[rev-vdW-DF2] single Sb-for-Ti substitution in the top atomic plane of the Si/Ti-terminated C54-TiSi2(131) slab, a < b < c setting (remark: metastable, as the impurity lies lower away from the site): signed vertical distance of Sb above the clean slab's top atoms = 0.11 angstrom, Sb off-centering distance = 0.19 angstrom, r(Sb–nearest Si) = 2.78 angstrom, r(Sb–nearest Ti) = 3.23 angstrom, Bader charge of the antimony atom = 0.01 e, largest host-lattice atomic displacement u_max = 0.34 angstrom